Computed values

ZnSn4MgO6, neutral Mg-on-Sn antisite (MgSn) (site 3 of 4) in a sheet, 36-atom host supercell; r2SCAN+D3(BJ) (remark: doubtful); E_vac − E_CBM 2.60 eV